First-principles data

compound  symmetry  system  theory  calculated band-gap energy [eV]
4H-Ge  P63/mmc  +1.2% biaxial strain in the (11-20) plane  DFT-HSE06  0.34
Lu3O12Sc3Ta  R3  -  optB88-vdW  0.00